According to DFT (PBEsol), orthorhombic Fe6MoTi5 (Immm) has a density of 7.436 g/cm³, a mean distance to the nearest neighbour of 2.526 Å, a lattice constant a of 4.135 Å, a lattice constant b of 5.841 Å, a lattice constant c of 12.39 Å and a mean distance from the Mo site to its 8 nearest neighbours of 2.527 Å.

At the HSE06+D3 level, monoclinic CH7P7O4 (Pc) shows a density of 1.772 g/cm³, a mean distance to the nearest neighbour of 1.480 Å, a lattice constant a of 3.755 Å, a lattice constant b of 8.735 Å, a lattice constant c of 17.29 Å and a β of the conventional cell of 97.52 °.